Within GGA-PBEsol, Fe3CoNi2 in Pmmm (remark: without LO-TO splitting) is found to have a highest Γ-point phonon frequency of 311 cm^-1. Within GGA-PBEsol, Ga4P3Sb in P3m1 (remark: without LO-TO splitting) is found to have a highest Γ-point phonon frequency of 364 cm^-1.